DFT results

## La/F co-substituted polar orthorhombic HfO₂, La at 3.12% of the cation sublattice and F at 1.56% of the anion sublattice, stress-free, one quasi-random Hf31LaO63F cell
r2SCAN+rVV10 results
remark: not checked against measurements
unit-cell dimension a: 5.245 angstrom
lattice parameter b: 5.044 angstrom
lattice constant c: 5.067 angstrom

## layered Ruddlesden-Popper perovskite Sr₃Hf₂O₇, (001) film at -2% biaxial strain, space group C2/c, the ideal Ruddlesden-Popper cell's axes a ≤ b
DFT-LDA results
remark: not checked against measurements
length of lattice vector a: 3.964 angstrom
b: 3.964 angstrom
lattice parameter c: 21.098 angstrom
formula-unit volume: 165.72 Å³
average bond angle at the anions bridging octahedra: 156.2 degrees
largest absolute difference between a cell angle and 90°: 0.3 degrees

## cubic CaTl₃ in No. 221
GGA-PBEsol results
length of lattice vector a: 4.765 angstrom
observed: a = 4.804 Å (ordered Cu3Au type)

## wurtzite AlN with Ga on 4.17% of the cation sites and La on 4.17% of the cation sites, stress-free, one quasi-random Al44Ga2La2N48 cell
r²SCAN results
remark: not checked against measurements
unit-cell dimension a: 3.147 angstrom
lattice constant c: 5.047 angstrom

## superlattice of alternating (111) layers of rock-salt MgO and BeO, 2 and 1 cation planes in turn, stress-free, space group P1, pseudocubic axes a ≤ b ≤ c
GGA-PBEsol results
remark: not checked against measurements; the rock-salt cell is probably only metastable; the rock-salt cell is far from its ideal form; functionals give different space groups
length of lattice vector a: 4.170 angstrom
b: 4.211 angstrom
lattice parameter c: 4.244 angstrom
formula-unit volume: 18.61 Å³
largest absolute difference between a cell angle and 90°: 2.7 degrees

## orthorhombic Pca2_1 HfO₂ with Y and Ce on 12.5% and 6.25% of the cation sites and compensating V_O on 3.12% of the O sites, stress-free, one quasi-random Hf26Y4Ce2O62 cell
r2SCAN+rVV10 results
remark: the polar phase is strongly distorted
unit-cell dimension a: 5.226 angstrom
lattice parameter b: 5.109 angstrom
lattice constant c: 5.120 angstrom

## layered hexagonal (held flat) Al0.67Sc0.33N with Ga on 16.7% of the cation sites, clamped to the wurtzite phase's (0001) plane at -3% biaxial strain, one quasi-random Al24Sc16Ga8N48 cell
GGA-PBEsol results
remark: not checked against measurements
unit-cell dimension a: 3.175 angstrom
lattice constant c: 4.761 angstrom

## perovskite PbZrO3, stress-free, space group R3c, pseudocubic axes a ≤ b ≤ c
DFT-LDA results
remark: this method missed its lab check
length of lattice vector a: 4.107 angstrom
b: 4.108 angstrom
lattice parameter c: 4.108 angstrom
formula-unit volume: 69.30 Å³

## wurtzite-type Al₀.₇₅Sc₀.₂₅N substituted with zinc on 18.8% of the cation sites and compensating nitrogen vacancies on 6.25% of the nitrogen sites, stress-free, one quasi-random Al27Sc12Zn9N45 cell
r2SCAN+rVV10 results
remark: not checked against measurements
unit-cell dimension a: 3.271 angstrom
lattice constant c: 5.057 angstrom

## 9R Li in R-3m
r²SCAN results
a (hexagonal axes): 3.098 angstrom
lattice parameter c (hexagonal setting): 22.768 angstrom

## oxygen-deficient Al-doped rutile TiO₂ (2 Ti-site Al and 1 O vacancy in 8 f.u.), lowest arrangement found, (001) film at -2% biaxial strain, space group Cm, the ideal rutile cell's axes a ≤ b
DFT-LDA results
remark: not checked against measurements
length of lattice vector a: 4.414 angstrom
b: 4.414 angstrom
lattice parameter c: 2.970 angstrom
formula-unit volume: 28.93 Å³
largest absolute difference between a cell angle and 90°: 1.7 degrees

## rock salt GaN with Zn on 8.33% of the cation sites and Hf on 8.33% of the cation sites, stress-free, one quasi-random Ga40Zn4Hf4N48 cell
r2SCAN+rVV10 results
remark: not checked against measurements
unit-cell dimension a: 4.258 angstrom

## anatase TiO2 with 1 La for Ti and 1 F for O in 16 formula units, lowest arrangement found, stress-free, space group Pm, the ideal anatase cell's axes a ≤ b
DFT-LDA results
remark: not checked against measurements
length of lattice vector a: 3.750 angstrom
b: 3.752 angstrom
lattice parameter c: 9.917 angstrom
formula-unit volume: 34.89 Å³
largest absolute difference between a cell angle and 90°: 0.2 degrees

## wurtzite GaN with La on 16.7% of the cation sites, (0001) film at -3% biaxial strain, one quasi-random Ga40La8N48 cell
GGA-PBEsol results
remark: not checked against measurements
unit-cell dimension a: 3.217 angstrom
lattice constant c: 5.451 angstrom

## GaN in the NaCl (B1) structure with 18.8% hafnium on the metal sites and compensating metal vacancies on 6.25% of them, stress-free, one quasi-random Ga36Hf9N48 cell
r²SCAN results
remark: not checked against measurements
unit-cell dimension a: 4.322 angstrom

## gadolinium-doped wurtzite GaN (16.7% of cation sites), stress-free, one quasi-random Ga40Gd8N48 cell
GGA-PBEsol results
remark: not checked against measurements
unit-cell dimension a: 3.293 angstrom
lattice constant c: 5.270 angstrom

## rutile TiO2, (110) film strained 25% of the way to the lattice of WO2, space group Imma, the ideal rutile cell's axes a ≤ b
GGA-PBEsol results
remark: not checked against measurements
length of lattice vector a: 4.637 angstrom
b: 4.637 angstrom
lattice parameter c: 2.897 angstrom
formula-unit volume: 31.14 Å³
largest absolute difference between a cell angle and 90°: 0.8 degrees

## magnesium-doped wurtzite ZnO (33.3% of cation sites), (0001) film at +2% biaxial strain, one quasi-random Zn32Mg16O48 cell
GGA-PBEsol results
remark: not checked against measurements
unit-cell dimension a: 3.310 angstrom
lattice constant c: 5.057 angstrom

## o-HfO₂ (Pca2₁, polar) with 3.12% of O sites vacant and uncompensated, (001) film at 0% biaxial strain, Hf32O62 cell
r2SCAN+rVV10 results
remark: not checked against measurements
unit-cell dimension a: 5.230 angstrom
lattice parameter b: 5.015 angstrom
lattice constant c: 5.025 angstrom

## polar orthorhombic (Pca21) ZrO2 with Ca on 3.12% of the cation sites and compensating vacancies on 1.56% of the O sites, (001) film at +1% biaxial strain, one quasi-random Zr31CaO63 cell
DFT-LDA results
remark: not checked against measurements
unit-cell dimension a: 5.266 angstrom
lattice parameter b: 5.070 angstrom
lattice constant c: 5.016 angstrom

## Hf₀.₇₅Zr₀.₂₅O₂:Al (Pca2₁, 12.5% cation-site substitution, 3.12% of O sites vacant for charge balance), stress-free, one quasi-random Hf21Zr7Al4O62 cell
r²SCAN results
remark: not checked against measurements
unit-cell dimension a: 5.287 angstrom
lattice parameter b: 4.990 angstrom
lattice constant c: 5.056 angstrom

## polar orthorhombic ZrO₂ with Ge substituting for 9.38% of the cations, stress-free, one quasi-random Zr29Ge3O64 cell
HSE results
remark: not checked against measurements; the polar phase is strongly distorted
unit-cell dimension a: 5.322 angstrom
lattice parameter b: 5.017 angstrom
lattice constant c: 5.064 angstrom

## Al-doped ferroelectric HfO₂ (Pca21, 12.5% cation substitution, 3.12% of O sites vacant for charge compensation) with dopants filling adjacent (001) cation planes one after another, stress-free, Hf28Al4O62 cell
r2SCAN+rVV10 results
remark: not checked against measurements
unit-cell dimension a: 5.218 angstrom
lattice parameter b: 4.991 angstrom
lattice constant c: 5.015 angstrom

## rutile phase of TiO₂, (001) film clamped to the lattice of RuO2, space group P42/mnm, the ideal rutile cell's axes a ≤ b
GGA-PBEsol results
remark: not checked against measurements
length of lattice vector a: 4.466 angstrom
b: 4.466 angstrom
lattice parameter c: 2.998 angstrom
formula-unit volume: 29.90 Å³